Computed values

Compound; Space group; System; Theory; E_vac − EF [eV]
Pt3InSn5; No. 12; (20-1) surface; r2SCAN; 4.33
Y3Co8Ge; No. 194; (0001) surface; r2SCAN; 2.71
NiPd5; No. 129; (106) surface; r2SCAN; 5.09
BaAc4NiS4; No. 59; (001) surface, spin polarization neglected; r2SCAN; 1.15
ZrGeSi; No. 141; (114) surface; r2SCAN; 4.14
Pd5Pb3; No. 15; (31-3) surface; r2SCAN; 4.32
ThMn2Pt3Sb3; No. 44; (100) surface; r2SCAN; 3.97
TiMoN2; P63/mmc; (10-12) surface; r2SCAN; 3.92
TiVN; No. 119; (110) surface; r2SCAN; 3.22
Rb2SrB3CN2; No. 5; (001) surface; r2SCAN+rVV10; 2.53
Sr2PdHO2; No. 71; (001) surface; r2SCAN+rVV10; 1.69
Pa3O; No. 71; (011) surface; r2SCAN; 3.29
D019 Fe3Ge; -; (11-20) surface; r2SCAN; 4.20
Ni5N; Cmmm; (010) surface; r2SCAN; 5.00
HfZr2; Cmcm; (401) surface; r2SCAN; 3.46
PdSe (palladium(II) selenide); No. 131; (101) surface; r2SCAN; 5.40
Li2Rh2ZnAl2Si; P-4m2; (001) surface; r2SCAN; 3.48
L12 Pt3Ga; -; (110) surface; r2SCAN; 5.05
Sc5Hf2Ta3Os10; No. 139; (100) surface; PBEsol; 4.48
Li2CuZn; Fm-3m; (311) surface; r2SCAN; 3.20
Mn2GaB2; Cmmm; (041) surface; r2SCAN; 4.58
cubic perovskite YRh3B; -; (310) surface; PBEsol; 4.21
Ni2Sn; No. 194; (21-31) surface, spin polarization neglected; r2SCAN; 4.55
AgCu2O4; P21/c; (11-1) surface; r2SCAN; 5.96